When Cd4P6ICl [C2] is calculated with DFT (PBEsol), the average distance d_avg from I to the 4 nearest atoms is 3.068 angstrom and the average distance d_avg from Cl to the 4 nearest atoms is 3.070 angstrom.

When Cd2P3I [C2/c] is calculated with DFT (PBEsol), the average distance d_avg from I to the 4 nearest atoms is 3.106 angstrom.

When BaNCSI [P21/m, no. 11] is calculated with DFT (PBEsol), the average distance d_avg from I to the 4 nearest atoms is 3.474 angstrom.